{"formula": "titanium molybdenum vanadium telluride TiMo2VTe8", "sg": "Pm", "case": "ultrathin sheet, 1-layer slab", "xc": "PBE+D3(BJ)", "remark": "doubtful", "work function [eV]": 4.80}
{"formula": "Tl2PbGeTe2", "sg": "R3m", "case": "ultrathin sheet, 1-layer slab", "xc": "LDA", "remark": "doubtful", "work function [eV]": 5.34}